Simulation summary

Crystal; Symmetry; Case; Method; Remark; Result
amorphous InGaZnO4 of low density (5.24 g/cm³); -; "O atom (neighbours Ga at 1.83 Å (which has 4 O), Zn at 1.88 Å (3 O), Zn at 1.90 Å (3 O); 3.32 Å from the defect) at an O vacancy holding one H (charge +1; as H on metal; the missing O was bonded to 1 In and 2 Zn; nearest metals Zn at 1.8 Å, In at 2.2 Å, Zn at 2.9 Å, Ga at 3.1 Å and Ga at 3.2 Å)"; LAK ΔSCF on r2SCAN geometries; "not checked against measurements; a learned potential made the glass; without the cell's charged background, about 0.2 eV higher per unit of positive charge"; O 1s core-level shift (CLS) from the mean O binding energy in the pristine film 0.91 eV
pristine Ru(0001); -; "O atom (in C9H10O3Ru; bonded to C, and to Ru of the surface) of reacted tricarbonyl(2,3-dimethylbutadiene)ruthenium (split into C8H10O2Ru (on Ru) and CO (on Ru)), areal coverage of 0.99 per square nanometer"; PBEsol ΔSCF on r2SCAN+rVV10 geometries; "not checked against measurements; other products may be lower"; O 1s binding energy shift vs. C-bonded O in gaseous Ru(dmbd)(CO)3 after adding the work function of the surface without the adsorbate -3.23 eV
monoclinic HfO2; P21/c; interstitial H next to interstitial O, charge +1, on the O site with 3 Hf at 2.04 to 2.14 Å, atom: O with 1 O at 1.50 Å and 3 Hf at 2.20 to 2.21 Å, bonded to the defect's own O; HSE06 ΔSCF on r2SCAN geometries; such values missed their lab check; "O 1s XPS chemical shift vs. the equivalent site in the defect-free crystal 3.02 eV; O 1s BE shift referenced to the mean over O sites in the pristine host 2.76 eV"
amorphous Al2O3 on amorphous SiO2; -; "O atom (bonded to 1 Si at 1.60 Å and 1 Al at 1.73 Å with an angle of 109°; 4.7 Å from the defect's centre; 0.5 Å into the amorphous Al2O3 from the interface) at an O vacancy (charge 0; 1.7 Å into the amorphous SiO2 from the interface) in a stack"; HSE06 ΔSCF; "atoms' shifts narrowly missed their lab check; one small model of the interface"; ΔEB(O 1s) referenced to the average line position inside the a-Al2O3 layer without the defect -0.52 eV
dried amorphous SiO2 substrate with exposed, strained silicon sites and 1.4 × 10¹⁴ free OH groups per cm²; -; "O atom (in C4H10O3P; bonded to P, and to Si of the surface) of reacted BuPO3H2 (split into C4H10O3P (on Si) and H (on O)), areal coverage of 0.69 per square nanometer"; PBEsol ΔSCF on r2SCAN+rVV10 geometries; "not checked against measurements; one small patch, and a learned potential made the glass; the surface is metastable, as it has a lower form; other products may be lower"; core-level O 1s binding-energy shift (relative to O bonded to P in gaseous BuPO3H2) 2.02 eV
GeO2/Ge(111) interface; -; "O atom (bonded to 2 Ge at 1.75 to 1.79 Å with an angle of 135°; 0.6 Å into the amorphous GeO2 from the interface) in a stack"; PBEsol ΔSCF on HSE06 geometries; "atoms' shifts narrowly missed their lab check; one small model of the interface"; "EB − ⟨EB⟩ for O 1s (average taken inside the amorphous GeO2) -0.99 eV; O 1s BE shift due to initial-state effects, relative to the average BE inside the a-GeO2 layer -0.16 eV; O 1s final-state shift vs. the mean BE inside the a-GeO2 layer -0.83 eV"
amorphous In-Ga-Zn oxide (In:Ga:Zn = 2:1:1); -; "O atom (of a hydroxyl; neighbours In at 2.13 Å (which has 5 O), In at 2.27 Å (6 O); H at 0.969 Å; 0.97 Å from the defect) at interstitial H (charge -1; as a hydroxyl; nearest metals In at 2.6 Å, In at 2.7 Å, Zn at 2.8 Å, Ga at 2.8 Å and Zn at 3.2 Å)"; r2SCAN ΔSCF; "a learned potential made the glass; it may ionize in a larger cell; metals trap two of the electrons, and in HSE06 such forms are almost never as stable as charge +1; without the cell's charged background, about 0.2 eV higher per unit of positive charge"; O 1s core-level shift (CLS) from the mean O binding energy in the pristine film 1.39 eV
4H-SiC(11-20) with an overlayer of SiO2; -; "O atom (bonded to 2 Si at 1.61 Å with an angle of 144°; 4.6 Å from the defect's centre; 4.7 Å into the amorphous SiO2 from the interface) at an O vacancy (charge 0; 4.0 Å into the amorphous SiO2 from the interface) in a stack"; PBEsol ΔSCF on HSE06 geometries; "atoms' shifts narrowly missed their lab check; one small model of the interface"; "O 1s BE shift vs. the same atom without the defect -0.02 eV; O 1s chemical shift due to initial-state effects, relative to the same atom in the defect-free system -0.01 eV; final-state (screening) contribution to the O 1s binding energy shift relative to the same atom in the defect-free structure -0.01 eV"
TiN(001)/m-HfO2(010)/TiN(001) stack; -; "O atom (bonded to 3 Hf at 2.04 to 2.13 Å; 2.6 Å from the defect's centre; 4.3 Å into the monoclinic HfO2(010) from the electrode's outer plane) at F on O's site (2.1 Å into the monoclinic HfO2(010) from the electrode's outer plane) in a stack"; PBEsol ΔSCF on r2SCAN geometries; "atoms' shifts narrowly missed their lab check; one small model of the interface; the stack has a lower, rebuilt form; includes a wider rearrangement of the stack; atoms move off their sites"; "O 1s BE shift vs. the same atom without the defect 1.18 eV; O 1s chemical shift due to initial-state effects, relative to the same atom in the defect-free system 1.12 eV; final-state (screening) contribution to the O 1s binding energy shift relative to the same atom in the defect-free structure 0.06 eV"
amorphous 1:3:6 indium-gallium-zinc oxide; -; "O atom (neighbours Zn at 1.90 Å (which has 3 O), Zn at 1.96 Å (4 O), Zn at 1.97 Å (4 O), Zn at 2.00 Å (4 O); 2.68 Å from the defect) at an O vacancy (charge +2; the missing O was bonded to 1 In and 2 Zn; nearest metals In at 2.1 Å, Zn at 2.3 Å, Zn at 3.0 Å, Ga at 3.3 Å and Zn at 3.4 Å)"; LAK ΔSCF on r2SCAN geometries; "not checked against measurements; a learned potential made the glass; without the cell's charged background, about 0.2 eV higher per unit of positive charge"; O 1s core-level shift (CLS) from the mean O binding energy in the pristine film 0.46 eV
SiO2 on Si(001) (model 4); -; "O atom (bonded to 2 Si at 1.57 to 1.81 Å with an angle of 153°; 0.0 Å from the defect's centre; 3.1 Å into the amorphous SiO2 from the interface) at an O dangling bond (backed by one Si) (charge -1; 3.1 Å into the amorphous SiO2 from the interface) in a stack"; PBEsol ΔSCF on HSE06 geometries; "atoms' shifts narrowly missed their lab check; one small model of the interface"; "O 1s BE shift vs. the same atom without the defect -2.41 eV; O 1s chemical shift due to initial-state effects, relative to the same atom in the defect-free system -1.75 eV; final-state (screening) contribution to the O 1s binding energy shift relative to the same atom in the defect-free structure -0.66 eV"
amorphous InGaO_x (In/Ga = 1/5); -; O atom (neighbours Ga at 1.81 Å (which has 4 O), Ga at 2.03 Å (6 O), In at 2.20 Å (5 O)), quenched sample no. 1, free of defects; HSE06 ΔSCF on r2SCAN geometries; "not checked against measurements; a learned potential made the glass"; O 1s core-level shift (CLS) from the mean O binding energy in the pristine film -0.21 eV
amorphous Ga2O3; -; "O atom (of a hydroxyl; neighbours Ga at 1.89 Å (which has 5 O), Ga at 1.96 Å (5 O); H at 0.980 Å; 0.98 Å from the defect) at interstitial H (charge -1; as a hydroxyl; nearest metals Ga at 2.4 Å, Ga at 2.4 Å, Ga at 2.5 Å, Ga at 2.8 Å and Ga at 3.2 Å)"; r2SCAN ΔSCF; "a learned potential made the glass; metals trap two of the electrons, and in HSE06 such forms are almost never as stable as charge +1; includes a lasting rearrangement of the glass; without the cell's charged background, about 0.2 eV higher per unit of positive charge"; O 1s core-level shift (CLS) from the mean O binding energy in the pristine film 0.83 eV
amorphous HfO2 film on amorphous SiO2; -; "O atom (bonded to 2 Si at 1.64 to 1.81 Å and 1 Hf at 2.21 Å; 2.2 Å from the defect's centre; 1.8 Å into the amorphous SiO2 from the interface) at interstitial H (charge -1; 0.9 Å into the amorphous SiO2 from the interface) in a stack"; PBEsol ΔSCF on HSE06 geometries; "atoms' shifts narrowly missed their lab check; one small model of the interface"; "O 1s BE shift vs. the same atom without the defect 1.28 eV; O 1s chemical shift due to initial-state effects, relative to the same atom in the defect-free system 1.13 eV; final-state (screening) contribution to the O 1s binding energy shift relative to the same atom in the defect-free structure 0.15 eV"